clean W(110), surface W atom (bonded to 10 W, and to S of the adsorbate; 0.1 Å above the adsorbate-free surface's top heavy atom; one of 2 alike) beside intact adsorbed H2S, coverage 0.88 per nm² by RPBE ΔSCF on r²SCAN+rVV10 geometries (remark: its lab check passed, but had no case like this; at best metastable, as a reacted form is lower) => E_B(W 4f7/2) (E_F = 0, calibrated to one experimental line) 31.21 eV, W 4f7/2 CLS relative to the substrate component -0.19 eV